First-principles data

At the PBEsol level, HfZr2Cu (P4/mmm) shows a stiffness matrix element C13 of 96.81 GPa, a stiffness matrix element C33 of 154.2 GPa, a stiffness matrix element C44 of 66.14 GPa, a Poisson's ratio (Hill) of 0.315, a longitudinal sound velocity vl (polycrystalline) of 4.457 km/s and a vt (polycrystal) of 2.318 km/s.

According to PBEsol, Cs5CuBi2 (R-3m) has a stiffness matrix element C13 of 3.95 GPa, a stiffness matrix element C33 of 32.41 GPa, a stiffness matrix element C44 of 2.57 GPa, a Poisson's ratio (Hill) of 0.345, a longitudinal sound velocity vl (polycrystalline) of 1.877 km/s and a vt (polycrystal) of 0.913 km/s.

At the r2SCAN level, MnFe2MgN (P4/mmm) shows a stiffness matrix element C13 of 67.85 GPa, a stiffness matrix element C33 of 270.8 GPa, a stiffness matrix element C44 of 34.37 GPa, a maximum atom-resolved spin moment of 3.283 μB, a Poisson's ratio (Hill) of 0.321 and a longitudinal sound velocity vl (polycrystalline) of 6.436 km/s.

At the PBEsol level, RbY2TlS4 (P-6m2) shows a stiffness matrix element C13 of 29.04 GPa, a stiffness matrix element C33 of 87.39 GPa, a stiffness matrix element C44 of 26.38 GPa, a Poisson's ratio (Hill) of 0.261, a longitudinal sound velocity vl (polycrystalline) of 4.211 km/s and a vt (polycrystal) of 2.396 km/s.

According to PBEsol, YMn2Si (R3m) has a stiffness matrix element C13 of 80.42 GPa, a stiffness matrix element C33 of 187.8 GPa, a stiffness matrix element C44 of 56.71 GPa, a Poisson's ratio (Hill) of 0.284, a longitudinal sound velocity vl (polycrystalline) of 6.169 km/s and a vt (polycrystal) of 3.390 km/s.

According to PBEsol, YPdAuAg (I-4m2) has a stiffness matrix element C13 of 107.3 GPa, a stiffness matrix element C33 of 183.1 GPa, a stiffness matrix element C44 of 57.41 GPa, a Poisson's ratio (Hill) of 0.353, a longitudinal sound velocity vl (polycrystalline) of 3.928 km/s and a vt (polycrystal) of 1.872 km/s.

At the PBEsol level, Ag3Cu (P-6m2) shows a stiffness matrix element C13 of 83.18 GPa, a stiffness matrix element C33 of 200.0 GPa, a stiffness matrix element C44 of 29.77 GPa, a Poisson's ratio (Hill) of 0.364, a longitudinal sound velocity vl (polycrystalline) of 4.128 km/s and a vt (polycrystal) of 1.910 km/s.

At the r2SCAN level, RuAgF6 (P-31c) shows a stiffness matrix element C13 of 13.63 GPa, a stiffness matrix element C33 of 26.74 GPa, a stiffness matrix element C44 of 12.16 GPa, a maximum atom-resolved spin moment of 1.789 μB and a Poisson's ratio (Hill) of 0.324.